Simulation summary

We ran PBEsol on AlB2-type YB₂ (-0.75% uniaxial strain along [1-100]) (remark: without LO-TO splitting) and found that its highest Γ-point phonon frequency is 629 1/cm.
We ran SevenNet-l3i5 (machine-learned potential) on Ga₂CO (R3m, #160) and found that its volume is 13 A^3/atom.
We ran PET-OMAD-S (machine-learned potential) on GeSi₇ (Cm, #8) and found that its volume is 20 A^3/atom.
When RuCoAl2 (Fm-3m) is calculated with r2SCAN, the DOS near E_F (about ±0.2 eV) is 0.419 states/eV per atom and the average Fermi velocity is 5.680 10⁵ m/s.
When SnGe₆SeTe₆ (Cm, #8) is calculated with HSE06@PBE, the theoretical energy gap is 0.6 eV.
When Cr₂MgTe₄ (Fd3̄m, #227) (at 5 GPa) is calculated with LDA, the highest spin moment of any atom is 2.817 μ_B.
We ran PBEsol on Zr₂BiLiO₆ (C2/m, #12) (remark: doubtful) and found that its hole effective mass (harmonic mean over directions) is 2.140 m0.
Experiment gives AgCl (Fm-3m) a band gap of 3.2 eV (rock-salt, 300 K, indirect). We ran GW (G0W0 from PBE) on rock salt AgCl and found that its theoretical energy gap is 2.2 eV.
When ThPt2Si2 (P4/nmm) (-1% biaxial strain in the (001) plane) is calculated with CHGNet 0.3.0 (machine-learned potential), the volume is 18 A^3/atom.
We ran PBE on Ni₄HCl (P1̄, #2) (on the lattice of V4HCl) and found that its theoretical energy gap is 0.0 eV.
Measurements on Co (P63/mmc) find a = 2.51 Å (hcp, 298 K) and a density of 8.71 g/cm³ (288 to 293 K). We ran PBEsol on hcp Co and found that its unit cell dimension a is 2.455 Å, its cell length c is 3.970 Å, its mass per unit volume is 9.448 g/cm³, its mean nearest-neighbour (NN) spacing is 2.439 Å, its distance from cobalt to the closest atom in its first coordination shell is 2.439 Å and its longest center-to-vertex distance in the Co coordination polyhedron is 2.455 Å.
We ran SevenNet-l3i5 (machine-learned potential) on Pb₂Cs₂F₃Br₃ (Pmm2, #25) and found that its min. optical phonon freq. at Γ (imag. as negative) is -138.6 1/cm.
We ran PBEsol+U+D3(BJ) on VRuBi₂O₆ (P4/mmm, #123) (at 8 GPa) (remark: doubtful) and found that its net magnetic moment μ is 0.1 μ_B/atom.
We ran r2SCAN on Ag3Cu3Al2 (Pm) (on the lattice of Ag3Cu3Sn2) and found that its DOS near E_F (about ±0.2 eV) is 0.322 states/eV per atom.
When TiGeSi₂O₈ (P3m1, #156) (on the lattice of SnGeSi2O8) is calculated with PBE0, the theoretical minimum direct band gap is 6.877 eV.
When AlInO₃ (R3̄c, #167) is calculated with SevenNet-l3i5 (machine-learned potential), the heat of formation is -2.2 eV per atom.